{"formula": "Mo6Ag", "sg": "Fmmm", "case": "(001) surface, 15.8 Å film", "xc": "PET-OMAD-S (machine-learned potential)", "specific surface energy [J m⁻²]": 3.05}
{"formula": "KZn4P3", "sg": "R-3m", "case": "(11-20) surface, 10.0 Å film", "xc": "HSE06", "specific surface energy [J m⁻²]": 0.51}
{"formula": "MoNb", "sg": "P4/nmm", "case": "(100) face, slab thickness = 4.5 Å", "xc": "PET-OMAD-S (machine-learned potential)", "specific surface energy [J m⁻²]": 2.55}
{"formula": "Pb2CdO2BrCl", "sg": "P-1", "xc": "rVV10", "formation energy from the elements [eV per atom]": -1.33}
{"formula": "In5Ir", "sg": "I4/mcm", "case": "(100) face, slab thickness = 10.6 Å", "xc": "r2SCAN", "work function [eV]": 4.09}
{"formula": "PdTi", "sg": "P4/mmm", "case": "(110) face, slab thickness = 9.9 Å", "xc": "HISS", "calculated electronic band gap [eV]": 0.00}
{"formula": "GeSi5VW2", "sg": "Fmm2", "case": "(100) face, slab thickness = 4.5 Å", "xc": "r2SCAN", "calculated electronic band gap [eV]": 0.00}
{"formula": "CaRh2Si2", "sg": "I4/mmm", "xc": "PBEsol", "N(E) within ~0.2 eV of EF [states/eV per atom]": 0.319}
{"formula": "Mg4AgIn5", "sg": "P4/mmm", "case": "neutral In vacancy (site 3 of 3), 40-atom cell", "xc": "PBEsol", "N(E) within ~0.4 eV of EF [states/eV per atom]": 0.398}
{"formula": "IrW", "sg": "P4/mmm", "case": "(110) face, slab thickness = 9.7 Å", "xc": "WC", "work function [eV]": 4.87}
{"formula": "SrCaAuZn", "sg": "Amm2", "case": "(010) surface, 8.6 Å film", "xc": "MVS", "N(E) within ~0.2 eV of EF [states/eV per atom]": 0.706}
{"formula": "Rh2Sb", "sg": "Pnma", "case": "(100) surface, 8.5 Å film", "xc": "r2SCAN+D3(BJ)-ATM", "N(E) within ~0.4 eV of EF [states/eV per atom]": 0.808}
{"formula": "GeNb2Si5Ti", "sg": "C2", "xc": "r2SCAN", "ρ_calc [g/cm^3]": 5.629, "mean NN distance [Å]": 2.581, "a [Å]": 4.784, "unit cell dimension b [Å]": 8.329, "lattice parameter c [Å]": 6.614, "cell angle beta (conventional cell) [deg]": 90.06}
{"formula": "Al9BaFe2", "sg": "P6/mmm", "case": "C_i⁰ center, supercell of 24 atoms", "xc": "r2SCAN", "N(E) within ~0.4 eV of EF [states/eV per atom]": 0.345}
{"formula": "CrPd6Pt", "sg": "P4/mmm", "case": "Pt_Pd⁰ center (site 1 of 2), supercell of 32 atoms", "xc": "HSE06", "remark": "doubtful", "total spin magnetic moment of the cell [μB]": 7.654}
{"formula": "SnY4Zn3", "sg": "R-3m", "case": "(10-10) face, slab thickness = 4.4 Å", "xc": "HSE06", "remark": "doubtful: it includes the strain energy of another functional's geometry", "specific surface energy [J m⁻²]": 1.15}